Compound  Symmetry  Method  Shear elastic modulus [GPa]  Young's modulus [GPa]
LiNbO2F2  P21/c  r2SCAN+rVV10  40  100